First-principles data

* orthorhombic Sn3As2Se (Immm): r2SCAN net magnetic moment 0.00 μB/atom
* trigonal KLi2Ba4Fe2H15 (P-3m1): r2SCAN net magnetic moment 0.00 μB/atom